Calculated properties

Formula	Symmetry	System	Method	Volume [Å³ per atom]
rhombohedral ordered Ga0.75Al0.25P0.25As0.75	R3m	at 6 GPa	MACE-MPA-0 (machine-learned potential)	21.3
orthorhombic ordered TiTaSi0.25Ge0.75	Amm2	-	HSE03	16.8